Calculations on WMoO<sub>6</sub> [P2<sub>1</sub>] (-1.5% axial strain in the [010] direction) with GGA-PBEsol yield a lattice parameter a of 3.914 Å, a b-axis lattice constant of 7.371 Å, a cell parameter along the c axis of 7.563 Å, a ρ of 5.720 g/cm³, a nearest-neighbor distance averaged over all atoms of 1.770 Å and a d<sub>min</sub>(W–first shell) of 1.763 Å.
Calculations on ZnIn<sub>2</sub>Se<sub>4</sub> [Ama2] with GGA-PBEsol yield a m<sub>e</sub>* of 0.09 m_e.
With GGA-PBE, we obtain for Ta<sub>4</sub>NbN<sub>5</sub> [Amm2] ((001) in-plane biaxial strain of -3%, no out-of-plane cell relaxation) an energy difference ΔE with respect to the unstrained lattice of 57.48 meV/atom and a mean biaxial stress (tension positive) of -29.79 GPa.
With GGA-PBEsol, we obtain for RuOS [Pmn2<sub>1</sub>] a G<sub>VRH</sub> of 111.0 GPa, a VRH Young's modulus of 284.8 GPa, a Hill-averaged Poisson ratio of 0.283, a v<sub>L</sub> (polycrystal) of 7.286 km s⁻¹ and a polycrystalline transverse sound velocity of 4.006 km s⁻¹.
Calculations on TiCoNiSi<sub>6</sub> [P3m1] (-1% axial strain in the [1-100] direction) with SevenNet-0 (machine-learned potential) yield an energy difference ΔE with respect to the unstrained lattice of 0.388 meV/atom and a longitudinal stress in uniaxial tension (+) or compression (−) of -0.863 GPa.
With GGA-PBEsol, we obtain for Pd<sub>4</sub>Au<sub>3</sub>Ag<sub>2</sub>In<sub>3</sub> [P-3m1] (at 6 gigapascals) a near-Fermi-level density of states (DOS, window half-width ≈ 0.4 eV) of 0.322 states/eV per atom.
With GGA-PBEsol, we obtain for ZnSnNAs [R3m] a near-Fermi-level density of states (DOS, window half-width ≈ 0.2 eV) of 0.334 states/eV per atom and a mean Fermi speed of 4.315 10⁵ m/s.
With GGA-PBE, we obtain for Pb<sub>3</sub>Zn<sub>2</sub>SeTe<sub>4</sub> [C2/m] (remark: doubtful: it includes the strain energy of another functional's geometry) a ΔH<sub>f</sub> of -0.3 eV/atom.